Computed values

compound; symmetry; case; theory; remark; result
NbV; Cmmm; -; DFT-PBE; -; "density of states within about 0.2 eV of the Fermi level 1.616 states/eV per atom; mean Fermi velocity 3.989 10⁵ m/s"
NiSi; Pmmn, orthorhombic; -; LDA (VWN); -; "density of states within about 0.2 eV of the Fermi level 0.288 states/eV per atom; mean Fermi velocity 5.740 10⁵ m/s"
InAl2N3; I-4m2, tetragonal; -; GW (G0W0@PBE); -; calculated band gap 2.9 eV
Ni3PdGeSi3; Pm, monoclinic; -; DFT-PBE; doubtful: it includes the strain energy of another functional's geometry; energy of formation -0.4 eV per atom
ZrTi3Si8; C222, orthorhombic; -; LAK; -; density of states within about 0.4 eV of the Fermi level 0.318 states/eV per atom
Os; P6_3/mmc, hexagonal; +0.75% (0001) biaxial strain; DFT-PBEsol; -; lowest optical phonon at the zone centre (negative if imaginary) 167.4 cm⁻¹
WRu2Al; P4/mmm, tetragonal; -; DFT-PBEsol; -; volume 14 Å³ per atom
GeSi3O8; P-4, tetragonal; +2.4% biaxial (001) strain at constant perpendicular cell length; DFT-PBE; doubtful; hole mass (harmonic mean over directions) 3.907 m_e
Zr6CN5; P2/m, monoclinic; +2.4% [100] uniaxial strain; PET-OMat-S (machine-learned potential); -; "energy relative to the unstrained cell 6.962 meV/atom; uniaxial stress, positive in tension 7.591 GPa"
Sb3NTe3; P-62m, hexagonal; -; DFT-PBE; without LO-TO splitting; top optical phonon 614 cm⁻¹
wurtzite GaSb; -; -; DFT (LDA); -; lowest optical phonon at the zone centre (negative if imaginary) 37.35 cm⁻¹
Ti2CO2; I-4m2; +3% uniaxial strain along [100]; DFT-r2SCAN; -; "energy relative to the unstrained cell 6.393 meV/atom; uniaxial stress, positive in tension 5.173 GPa"